First-principles data

According to PBEsol on HSE06 geometries, the complex formed by a germanium substitutional and cobalt at an interstitial site in Si (charge +1, spin 1, about C2v symmetry, nucleus: Si with 4 Si at 2.36 to 2.39 Å and 1 Co at 2.75 Å, 2.75 Å from the atom with the most spin, mean of 4 alike) has a site spin magnetisation (Voronoi-cell integration) of 0.012 electrons.